Calculated properties

Calculations on the reaction [C6H6N]* + Si(OH)(OtBu)3 → OH* + [C6H6N]Si(OtBu)3* (Si(OH)(OtBu)3 = tris(tert-butoxy)(hydroxy)silane) at a full inhibitor layer of aniline (bound by aniline → C6H6N* + ½ H2; 2.6 per nm²) on clean Mo(110) (1.54 nm² supercell) with r2SCAN+rVV10 yield a Bader charge of the reacting Mo atom at the transition state of 0.29 e, a Bader charge of the reacting N atom at the transition state of -1.39 e, a Bader charge of the reacting Si atom at the transition state of 3.25 e and a Bader charge of the reacting O atom at the transition state of -1.25 e.

With r2SCAN+rVV10, we obtain for the reaction Mo(CO)6 → Mo(CO)5* + CO* at a full inhibitor layer of thiophene (bound by thiophene → C4H3S* + ½ H2; 3.9 per nm²), less one molecule per cell, on clean TiN (100) facet (1.78 nm² supercell) (remark: the inhibitors move aside, over an unknown barrier) a Bader charge of the reacting Mo atom at the transition state of 1.39 e and a Bader charge of the reacting C atom at the transition state of 0.84 e.